At the r2SCAN on HSE06 geometries level, an aluminum vacancy adjacent to a sulfur-for-nitrogen substitution in wurtzite AlN (P63mc, #186) (charge 0, spin 1, about Cs symmetry, nucleus: Al with 4 N at 1.87 to 1.89 Å, 1.88 Å from the atom with the most spin, mean of 2 alike) shows a ²⁷Al nuclear quadrupole coupling constant (NQCC) of 3.11 MHz and an atomic spin population (Voronoi partitioning) of -0.001 electrons.